Simulation summary

| formula | theory | remark | activation enthalpy at 298 K (from separated reactants, singlet path) [kJ/mol] |
|---|---|---|---|
| protolysis reaction NbBr5(g) + CH3CH(CH3)OH(g) → Nb(CH3CH(CH3)O)Br4(g) + HBr(g) | PW6B95-D3(BJ)//ωB97X-D3(BJ) | the same calculation in ωB97M-V missed its lab check on activation energies | -7.3 |